Simulation summary

1. 4H-SiC, phosphorus-beryllium pair (P_Si–Be_Si), 4H polytype, charge -1, Cs symmetry, atom: the defect's P, with 4 C as neighbours: DFT-r2SCAN largest wavenumber from the one-atom partial Hessian (rest of the lattice frozen) 543 1/cm, middle principal Einstein frequency of the atom with the rest of the lattice held fixed 512 1/cm, single-atom vibrational frequency in the softest direction with all other atoms frozen 488 1/cm